DFT results

MoH2Cp2 adsorbed on Si-terminated tetragonal MoSi2(112) precovered with 6.1 Cl per nm², 1.65 nm² cell by rev-vdW-DF2 (remark: the surface itself rearranges; includes a transfer of charge that depends on the cell, and is probably overstated; the search may have missed a lower arrangement of the layer; may include a further rebuilding of the surface) -> length of the longest Mo-C bond within the adsorbed species 2.33 Å, max. C-C bond length (adsorbate) 1.43 Å, Mo-H bond length of the adsorbed species 1.69 Å